{"formula": "bare (110) face of RuAl", "case": "surface Ru atom (bonded to 6 Al and 4 Ru, and to O of the adsorbate; level with the adsorbate-free surface's top heavy atom) beside reacted SiMe3(OMe) (split into C3H9OSi (on Al and Ru) and CH3 (on Al and Ru)), adsorbate coverage of 1.00 per nm²", "xc": "r2SCAN ΔSCF on r2SCAN+rVV10 geometries", "remark": "its lab check passed, but had no case like this; other products may be lower", "XPS chemical shift of Ru 3d5/2 from the substrate component [eV]": -0.04, "Ru 3d5/2 core-level shift excluding final-state screening, relative to the same line of the substrate [eV]": 0.08, "final-state component of the Ru 3d5/2 CLS (referenced to the substrate line) [eV]": -0.12}